Calculated properties

When F$_\text{i}$ migration in RuO$_{2}$ (P4$_{2}$/mnm) is calculated with PBEsol on rescaled r2SCAN geometries (remark: not checked against measurements; run without spin, though r2SCAN would give the crystal moments; an unconverged hop may be higher; a lower path may have been missed), the E$_{m}$ along [001] (no ZPE) is 0.13 eV and the migration energy E$_{m}$ along [001] including r2SCAN ZPE is 0.11 eV.